{"compound": "tetragonal Mn5Co4Pd", "space_group": "P4/m, no. 83", "method": "MACE-MPA-0 (machine-learned potential)", "frequency of the lowest Γ-point optical mode (negative values denote imaginary frequencies) [1/cm]": 112.1}
{"compound": "monoclinic NiVBiO6", "space_group": "Cc, no. 9", "method": "PBE", "calculated VBM–CBM gap [eV]": 0.2}
{"compound": "CdMgSSe", "space_group": "R3m", "method": "PW91", "calculated VBM–CBM gap [eV]": 1.6}
{"compound": "TiGeO4", "space_group": "Pnc2", "system": "on the lattice of SnGeO4", "method": "LAK", "remark": "doubtful", "directionally averaged hole effective mass (harmonic mean) [m_0]": 2.253}
{"compound": "tetragonal Cs2SnPbCl6", "space_group": "P4/mmm, no. 123", "method": "LDA", "directionally averaged hole effective mass (harmonic mean) [m_0]": 0.066, "isotropic shear modulus μ (Hill approximation) [GPa]": 11.54, "VRH-averaged elastic modulus E [GPa]": 30.67, "C11 [GPa]": 71.43, "C12 [GPa]": 9.32}
{"compound": "tetragonal SiS2", "space_group": "I-42d", "system": "+1.6% biaxial strain in the (001) plane, other dimensions held", "method": "HSE06@PBE", "calculated smallest valence-to-conduction band gap at the same k-point [eV]": 4.454}
{"compound": "trigonal Mo2SeTe3", "space_group": "P3m1, no. 156", "system": "+1% [0001] uniaxial strain", "method": "rVV10", "remark": "without LO-TO splitting", "highest optical phonon frequency at Γ [1/cm]": 295}
{"compound": "ScInSiGeO7", "space_group": "P1", "method": "r2SCAN+D3(BJ)-ATM", "electron effective mass m* [m_0]": 0.45}